[r2SCAN] amorphous In-Ga-Zn oxide (In:Ga:Zn = 10:1:1), O vacancy (charge +1; the missing O was bonded to 4 In; nearest metals In at 2.2 Å, In at 2.3 Å, In at 2.4 Å and In at 2.7 Å) (remark: not checked against measurements; a learned potential made the glass; it may ionize in a larger cell; this form is never the stable one in HSE06): standard deviation of the complete electron paramagnetic resonance line shape from hyperfine coupling to indium, gallium and hydrogen nuclei = 215.8 mT, standard deviation of the full EPR spectrum due to In, Ga and H hyperfine splittings excluding the largest-contributing nucleus = 84.7 mT, effective fraction of the ~180-atom cell over which the spin is delocalised (participation ratio) = 0.125
[LAK on r2SCAN geometries] amorphous In-Zn oxide (In:Zn = 5:1), O vacancy (charge +1; the missing O was bonded to 3 In and 1 Zn; nearest metals In at 1.7 Å, Zn at 2.4 Å, In at 2.7 Å, In at 2.9 Å and In at 2.9 Å) (remark: not checked against measurements; a learned potential made the glass; it may ionize in a larger cell; this form is never the stable one in HSE06): standard deviation of the complete electron paramagnetic resonance line shape from hyperfine coupling to indium, gallium and hydrogen nuclei = 427.6 mT, standard deviation of the full EPR spectrum due to In, Ga and H hyperfine splittings excluding the largest-contributing nucleus = 44.0 mT, effective fraction of the ~170-atom cell over which the spin is delocalised (participation ratio) = 0.054
[LAK on r2SCAN geometries] am-InGaZnO4, O vacancy holding one H (charge 0; as H on metal; the missing O was bonded to 2 In, 1 Ga and 1 Zn; nearest metals In at 1.9 Å, In at 2.1 Å, Zn at 2.2 Å, Ga at 3.3 Å and Ga at 3.4 Å) (remark: not checked against measurements; a learned potential made the glass; it may ionize in a larger cell; this form is never the stable one in HSE06): standard deviation of the complete electron paramagnetic resonance line shape from hyperfine coupling to indium, gallium and hydrogen nuclei = 375.9 mT, standard deviation of the full EPR spectrum due to In, Ga and H hyperfine splittings excluding the largest-contributing nucleus = 37.5 mT, effective fraction of the ~170-atom cell over which the spin is delocalised (participation ratio) = 0.044
[LAK on r2SCAN geometries] amorphous 4:1:1 indium-gallium-zinc oxide, O vacancy holding one H (charge 0; as H on metal; the missing O was bonded to 3 In and 1 Zn; nearest metals In at 1.9 Å, Ga at 1.9 Å, In at 2.5 Å, In at 3.0 Å and Zn at 3.0 Å) (remark: not checked against measurements; a learned potential made the glass; the structure isn't a minimum in HSE06; it may ionize in a larger cell; this form is never the stable one in HSE06): standard deviation of the complete electron paramagnetic resonance line shape from hyperfine coupling to indium, gallium and hydrogen nuclei = 127.5 mT, standard deviation of the full EPR spectrum due to In, Ga and H hyperfine splittings excluding the largest-contributing nucleus = 47.6 mT, effective fraction of the ~170-atom cell over which the spin is delocalised (participation ratio) = 0.052
[r2SCAN] amorphous gallium zinc oxide with an atomic Ga:Zn ratio of 2:1, O vacancy (charge +1; the missing O was bonded to 2 Ga and 2 Zn; nearest metals Ga at 2.2 Å, Ga at 2.3 Å, Zn at 2.4 Å, Zn at 2.6 Å and Ga at 3.5 Å) (remark: not checked against measurements; a learned potential made the glass; this form is never the stable one in HSE06): standard deviation of the complete electron paramagnetic resonance line shape from hyperfine coupling to indium, gallium and hydrogen nuclei = 86.6 mT, standard deviation of the full EPR spectrum due to In, Ga and H hyperfine splittings excluding the largest-contributing nucleus = 2.8 mT, effective fraction of the ~170-atom cell over which the spin is delocalised (participation ratio) = 0.034
[LAK on r2SCAN geometries] amorphous indium zinc oxide with an atomic In:Zn ratio of 1:3, O vacancy holding two H (charge +1; as two H on metals; the missing O was bonded to 1 In and 3 Zn; nearest metals Zn at 1.9 Å, Zn at 2.1 Å, Zn at 2.2 Å, In at 2.4 Å and Zn at 3.0 Å) (remark: not checked against measurements; a learned potential made the glass; the structure isn't a minimum in HSE06; this form is never the stable one in HSE06): standard deviation of the complete electron paramagnetic resonance line shape from hyperfine coupling to indium, gallium and hydrogen nuclei = 9.5 mT, standard deviation of the full EPR spectrum due to In, Ga and H hyperfine splittings excluding the largest-contributing nucleus = 5.2 mT, effective fraction of the ~150-atom cell over which the spin is delocalised (participation ratio) = 0.112
[r2SCAN] amorphous gallium zinc oxide with an atomic Ga:Zn ratio of 1:5, O vacancy (charge +1; the missing O was bonded to 1 Ga and 2 Zn; nearest metals Ga at 1.8 Å, Zn at 1.8 Å, Zn at 1.8 Å, Zn at 3.1 Å and Zn at 3.4 Å) (remark: not checked against measurements; a learned potential made the glass; this form is never the stable one in HSE06): standard deviation of the complete electron paramagnetic resonance line shape from hyperfine coupling to indium, gallium and hydrogen nuclei = 40.2 mT, standard deviation of the full EPR spectrum due to In, Ga and H hyperfine splittings excluding the largest-contributing nucleus = 5.2 mT, effective fraction of the ~150-atom cell over which the spin is delocalised (participation ratio) = 0.081
[LAK on r2SCAN geometries] amorphous 5:1:6 indium-gallium-zinc oxide, interstitial H (charge 0; as H on metal; nearest metals Zn at 1.7 Å, Zn at 1.8 Å, Ga at 2.9 Å, In at 3.0 Å and Zn at 3.1 Å) (remark: not checked against measurements; a learned potential made the glass; the structure isn't a minimum in HSE06; this form is never the stable one in HSE06): standard deviation of the complete electron paramagnetic resonance line shape from hyperfine coupling to indium, gallium and hydrogen nuclei = 12.4 mT, standard deviation of the full EPR spectrum due to In, Ga and H hyperfine splittings excluding the largest-contributing nucleus = 9.6 mT, effective fraction of the ~160-atom cell over which the spin is delocalised (participation ratio) = 0.118
[r2SCAN] amorphous indium gallium oxide with an atomic In:Ga ratio of 1:5, O vacancy (charge +1; the missing O was bonded to 1 In and 2 Ga; nearest metals Ga at 2.1 Å, In at 2.1 Å, Ga at 2.6 Å, Ga at 2.9 Å and Ga at 3.4 Å) (remark: not checked against measurements; a learned potential made the glass; it may ionize in a larger cell; this form is never the stable one in HSE06): standard deviation of the complete electron paramagnetic resonance line shape from hyperfine coupling to indium, gallium and hydrogen nuclei = 292.8 mT, standard deviation of the full EPR spectrum due to In, Ga and H hyperfine splittings excluding the largest-contributing nucleus = 36.8 mT, effective fraction of the ~180-atom cell over which the spin is delocalised (participation ratio) = 0.078
[r2SCAN] amorphous indium gallium oxide with an atomic In:Ga ratio of 1:2, O vacancy holding one H (charge 0; as H on metal; the missing O was bonded to 1 In and 3 Ga; nearest metals Ga at 2.1 Å, In at 2.1 Å, Ga at 2.3 Å, Ga at 2.4 Å and Ga at 3.3 Å) (remark: not checked against measurements; a learned potential made the glass; this form is never the stable one in HSE06): standard deviation of the complete electron paramagnetic resonance line shape from hyperfine coupling to indium, gallium and hydrogen nuclei = 706.3 mT, standard deviation of the full EPR spectrum due to In, Ga and H hyperfine splittings excluding the largest-contributing nucleus = 30.4 mT, effective fraction of the ~180-atom cell over which the spin is delocalised (participation ratio) = 0.028
[LAK on r2SCAN geometries] amorphous In-Zn oxide (In:Zn = 1:2), O vacancy holding one H (charge 0; as H on metal; the missing O was bonded to 3 Zn; nearest metals Zn at 1.6 Å, Zn at 1.7 Å, Zn at 2.8 Å, Zn at 3.1 Å and In at 3.2 Å) (remark: not checked against measurements; a learned potential made the glass; this form is never the stable one in HSE06): standard deviation of the complete electron paramagnetic resonance line shape from hyperfine coupling to indium, gallium and hydrogen nuclei = 185.4 mT, standard deviation of the full EPR spectrum due to In, Ga and H hyperfine splittings excluding the largest-contributing nucleus = 4.4 mT, effective fraction of the ~160-atom cell over which the spin is delocalised (participation ratio) = 0.050
[r2SCAN] amorphous 2:1:2 indium-gallium-zinc oxide, O vacancy (charge +1; the missing O was bonded to 1 In, 1 Ga and 1 Zn; nearest metals Ga at 1.7 Å, Zn at 1.9 Å, In at 2.1 Å, Zn at 3.3 Å and In at 3.4 Å) (remark: not checked against measurements; a learned potential made the glass; this form is never the stable one in HSE06): standard deviation of the complete electron paramagnetic resonance line shape from hyperfine coupling to indium, gallium and hydrogen nuclei = 60.7 mT, standard deviation of the full EPR spectrum due to In, Ga and H hyperfine splittings excluding the largest-contributing nucleus = 28.9 mT, effective fraction of the ~160-atom cell over which the spin is delocalised (participation ratio) = 0.083
[LAK on r2SCAN geometries] amorphous Ga-Zn oxide (Ga:Zn = 1:1), O vacancy (charge +1; the missing O was bonded to 1 Ga and 2 Zn; nearest metals Ga at 1.6 Å, Zn at 1.8 Å, Zn at 2.3 Å, Ga at 3.1 Å and Ga at 3.5 Å) (remark: not checked against measurements; a learned potential made the glass; this form is never the stable one in HSE06): standard deviation of the complete electron paramagnetic resonance line shape from hyperfine coupling to indium, gallium and hydrogen nuclei = 84.9 mT, standard deviation of the full EPR spectrum due to In, Ga and H hyperfine splittings excluding the largest-contributing nucleus = 1.0 mT, effective fraction of the ~160-atom cell over which the spin is delocalised (participation ratio) = 0.040
[r2SCAN] amorphous 1:3:6 indium-gallium-zinc oxide, O vacancy holding two H (charge +1; as two H on metals; the missing O was bonded to 4 Zn; nearest metals Zn at 1.8 Å, Zn at 2.1 Å, Zn at 2.5 Å, Zn at 2.8 Å and Ga at 3.4 Å) (remark: not checked against measurements; a learned potential made the glass; the structure isn't a minimum in HSE06; this form is never the stable one in HSE06): standard deviation of the complete electron paramagnetic resonance line shape from hyperfine coupling to indium, gallium and hydrogen nuclei = 11.8 mT, standard deviation of the full EPR spectrum due to In, Ga and H hyperfine splittings excluding the largest-contributing nucleus = 7.6 mT, effective fraction of the ~150-atom cell over which the spin is delocalised (participation ratio) = 0.062
[r2SCAN] amorphous 2:1:1 indium-gallium-zinc oxide, O vacancy (charge +1; the missing O was bonded to 3 In and 1 Zn; nearest metals In at 1.9 Å, Zn at 2.2 Å, In at 2.3 Å, In at 2.4 Å and Ga at 3.3 Å) (remark: not checked against measurements; a learned potential made the glass; this form is never the stable one in HSE06): standard deviation of the complete electron paramagnetic resonance line shape from hyperfine coupling to indium, gallium and hydrogen nuclei = 295.4 mT, standard deviation of the full EPR spectrum due to In, Ga and H hyperfine splittings excluding the largest-contributing nucleus = 56.4 mT, effective fraction of the ~170-atom cell over which the spin is delocalised (participation ratio) = 0.050
[HSE06 on r2SCAN geometries] amorphous In-Ga-Zn oxide (In:Ga:Zn = 1:2:1), O vacancy holding one H (charge 0; as H on metal; the missing O was bonded to 2 In and 1 Ga; nearest metals Zn at 1.7 Å, Ga at 1.9 Å, In at 2.4 Å, In at 2.5 Å and In at 3.8 Å) (remark: not checked against measurements; a learned potential made the glass; it may ionize in a larger cell; this form is never the stable one in HSE06): standard deviation of the complete electron paramagnetic resonance line shape from hyperfine coupling to indium, gallium and hydrogen nuclei = 229.9 mT, standard deviation of the full EPR spectrum due to In, Ga and H hyperfine splittings excluding the largest-contributing nucleus = 105.3 mT, effective fraction of the ~170-atom cell over which the spin is delocalised (participation ratio) = 0.036
[r2SCAN] amorphous gallium zinc oxide with an atomic Ga:Zn ratio of 5:1, O vacancy holding one H (charge 0; as H on metal; the missing O was bonded to 3 Ga; nearest metals Ga at 1.8 Å, Ga at 1.9 Å, Ga at 2.3 Å, Ga at 2.9 Å and Ga at 3.3 Å) (remark: not checked against measurements; a learned potential made the glass; this form is never the stable one in HSE06): standard deviation of the complete electron paramagnetic resonance line shape from hyperfine coupling to indium, gallium and hydrogen nuclei = 70.1 mT, standard deviation of the full EPR spectrum due to In, Ga and H hyperfine splittings excluding the largest-contributing nucleus = 25.6 mT, effective fraction of the ~170-atom cell over which the spin is delocalised (participation ratio) = 0.043
[LAK on r2SCAN geometries] am-Ga2O3, interstitial H (charge 0; as a hydroxyl; nearest metals Ga at 2.1 Å, Ga at 2.5 Å, Ga at 2.6 Å, Ga at 3.0 Å and Ga at 3.0 Å) (remark: not checked against measurements; a learned potential made the glass; it may ionize in a larger cell; this form is never the stable one in HSE06): standard deviation of the complete electron paramagnetic resonance line shape from hyperfine coupling to indium, gallium and hydrogen nuclei = 104.8 mT, standard deviation of the full EPR spectrum due to In, Ga and H hyperfine splittings excluding the largest-contributing nucleus = 8.6 mT, effective fraction of the ~180-atom cell over which the spin is delocalised (participation ratio) = 0.031
[r2SCAN] amorphous In-Ga-Zn oxide (In:Ga:Zn = 1:1:2), O vacancy holding two H (charge +1; as H2; the missing O was bonded to 2 In and 2 Zn; nearest metals In at 2.1 Å, Zn at 2.3 Å, In at 2.6 Å, Zn at 3.0 Å and Ga at 3.4 Å) (remark: not checked against measurements; a learned potential made the glass; it may ionize in a larger cell; this form is never the stable one in HSE06): standard deviation of the complete electron paramagnetic resonance line shape from hyperfine coupling to indium, gallium and hydrogen nuclei = 554.9 mT, standard deviation of the full EPR spectrum due to In, Ga and H hyperfine splittings excluding the largest-contributing nucleus = 30.2 mT, effective fraction of the ~160-atom cell over which the spin is delocalised (participation ratio) = 0.035
[HSE06 on r2SCAN geometries] amorphous In-Ga oxide (In:Ga = 1:1), O vacancy (charge +1; the missing O was bonded to 1 In and 2 Ga; nearest metals Ga at 1.8 Å, Ga at 1.9 Å, In at 2.3 Å, In at 3.5 Å and Ga at 3.6 Å) (remark: not checked against measurements; a learned potential made the glass; this form is never the stable one in HSE06): standard deviation of the complete electron paramagnetic resonance line shape from hyperfine coupling to indium, gallium and hydrogen nuclei = 48.1 mT, standard deviation of the full EPR spectrum due to In, Ga and H hyperfine splittings excluding the largest-contributing nucleus = 21.6 mT, effective fraction of the ~180-atom cell over which the spin is delocalised (participation ratio) = 0.045
[r2SCAN] amorphous 1:3:2 indium-gallium-zinc oxide, O vacancy (charge +1; the missing O was bonded to 1 In, 1 Ga and 1 Zn; nearest metals Zn at 1.7 Å, Ga at 1.9 Å, In at 2.6 Å, Ga at 3.0 Å and Ga at 3.0 Å) (remark: not checked against measurements; a learned potential made the glass; this form is never the stable one in HSE06): standard deviation of the complete electron paramagnetic resonance line shape from hyperfine coupling to indium, gallium and hydrogen nuclei = 68.3 mT, standard deviation of the full EPR spectrum due to In, Ga and H hyperfine splittings excluding the largest-contributing nucleus = 11.2 mT, effective fraction of the ~170-atom cell over which the spin is delocalised (participation ratio) = 0.045
[HSE06 on r2SCAN geometries] amorphous indium zinc oxide with an atomic In:Zn ratio of 1:5, interstitial H (charge 0; as H on metal; nearest metals Zn at 1.7 Å, Zn at 1.8 Å, Zn at 2.1 Å, Zn at 3.0 Å and Zn at 3.1 Å) (remark: not checked against measurements; a learned potential made the glass; the structure isn't a minimum in HSE06; this form is never the stable one in HSE06): standard deviation of the complete electron paramagnetic resonance line shape from hyperfine coupling to indium, gallium and hydrogen nuclei = 10.9 mT, standard deviation of the full EPR spectrum due to In, Ga and H hyperfine splittings excluding the largest-contributing nucleus = 2.3 mT, effective fraction of the ~150-atom cell over which the spin is delocalised (participation ratio) = 0.060
[LAK on r2SCAN geometries] amorphous In-Ga-Zn oxide (In:Ga:Zn = 1:1:4), interstitial H (charge 0; as H on metal; nearest metals Zn at 1.8 Å, Zn at 1.9 Å, Zn at 2.9 Å, Zn at 2.9 Å and Ga at 3.2 Å) (remark: not checked against measurements; a learned potential made the glass; this form is never the stable one in HSE06): standard deviation of the complete electron paramagnetic resonance line shape from hyperfine coupling to indium, gallium and hydrogen nuclei = 14.3 mT, standard deviation of the full EPR spectrum due to In, Ga and H hyperfine splittings excluding the largest-contributing nucleus = 1.3 mT, effective fraction of the ~160-atom cell over which the spin is delocalised (participation ratio) = 0.031
[HSE06 on r2SCAN geometries] amorphous gallium zinc oxide with an atomic Ga:Zn ratio of 1:2, O vacancy (charge +1; the missing O was bonded to 1 Ga and 2 Zn; nearest metals Zn at 1.6 Å, Ga at 1.8 Å, Zn at 2.4 Å, Ga at 3.2 Å and Zn at 3.4 Å) (remark: not checked against measurements; a learned potential made the glass; this form is never the stable one in HSE06): standard deviation of the complete electron paramagnetic resonance line shape from hyperfine coupling to indium, gallium and hydrogen nuclei = 56.5 mT, standard deviation of the full EPR spectrum due to In, Ga and H hyperfine splittings excluding the largest-contributing nucleus = 1.0 mT, effective fraction of the ~160-atom cell over which the spin is delocalised (participation ratio) = 0.045
[LAK on r2SCAN geometries] amorphous 3:1:1 indium-gallium-zinc oxide, O vacancy (charge +1; the missing O was bonded to 4 In; nearest metals In at 2.2 Å, In at 2.2 Å, In at 2.3 Å, In at 2.3 Å and Ga at 3.8 Å) (remark: not checked against measurements; a learned potential made the glass; it may ionize in a larger cell; this form is never the stable one in HSE06): standard deviation of the complete electron paramagnetic resonance line shape from hyperfine coupling to indium, gallium and hydrogen nuclei = 409.0 mT, standard deviation of the full EPR spectrum due to In, Ga and H hyperfine splittings excluding the largest-contributing nucleus = 14.0 mT, effective fraction of the ~170-atom cell over which the spin is delocalised (participation ratio) = 0.037
[LAK on r2SCAN geometries] amorphous 1:4:1 indium-gallium-zinc oxide, O vacancy holding two H (charge +1; as H2; the missing O was bonded to 3 Ga; nearest metals Ga at 1.9 Å, Ga at 2.4 Å, Ga at 2.8 Å, Ga at 3.0 Å and Ga at 3.2 Å) (remark: not checked against measurements; a learned potential made the glass; this form is never the stable one in HSE06): standard deviation of the complete electron paramagnetic resonance line shape from hyperfine coupling to indium, gallium and hydrogen nuclei = 145.1 mT, standard deviation of the full EPR spectrum due to In, Ga and H hyperfine splittings excluding the largest-contributing nucleus = 10.3 mT, effective fraction of the ~170-atom cell over which the spin is delocalised (participation ratio) = 0.023
[r2SCAN] amorphous 4:2:3 indium-gallium-zinc oxide, O vacancy (charge +1) (remark: not checked against measurements; a learned potential made the glass; such forms are almost never the stable ones; most sites may ionize in a larger cell): rms width of the whole ESR spectrum from In, Ga and H hyperfine splittings (mean of 18 sites) = 206.1 mT, smallest overall electron spin resonance rms line width due to In, Ga and H hyperfine structure among 18 sites = 51.8 mT, SD of the complete ESR hyperfine pattern from In, Ga and H (maximum of 18 sites) = 567.7 mT, SD (1σ) of the rms width of the whole EPR hyperfine pattern (In, Ga and H nuclei, 18 sites) = 136.3 mT
[HSE06 on r2SCAN geometries] amorphous 5:1:3 indium-gallium-zinc oxide, O vacancy (charge +1; the missing O was bonded to 2 In, 1 Ga and 1 Zn; nearest metals Ga at 2.1 Å, In at 2.2 Å, In at 2.5 Å, Zn at 2.5 Å and In at 3.5 Å) (remark: not checked against measurements; a learned potential made the glass; the structure isn't a minimum in HSE06; it may ionize in a larger cell; this form is never the stable one in HSE06): standard deviation of the complete electron paramagnetic resonance line shape from hyperfine coupling to indium, gallium and hydrogen nuclei = 96.9 mT, standard deviation of the full EPR spectrum due to In, Ga and H hyperfine splittings excluding the largest-contributing nucleus = 54.5 mT, effective fraction of the ~170-atom cell over which the spin is delocalised (participation ratio) = 0.089
[HSE06 on r2SCAN geometries] amorphous 2:3:1 indium-gallium-zinc oxide, O vacancy (charge +1; the missing O was bonded to 2 In and 2 Ga; nearest metals Ga at 1.9 Å, In at 2.3 Å, Ga at 2.5 Å, In at 2.8 Å and In at 3.6 Å) (remark: not checked against measurements; a learned potential made the glass; it may ionize in a larger cell; this form is never the stable one in HSE06): standard deviation of the complete electron paramagnetic resonance line shape from hyperfine coupling to indium, gallium and hydrogen nuclei = 80.4 mT, standard deviation of the full EPR spectrum due to In, Ga and H hyperfine splittings excluding the largest-contributing nucleus = 38.7 mT, effective fraction of the ~170-atom cell over which the spin is delocalised (participation ratio) = 0.034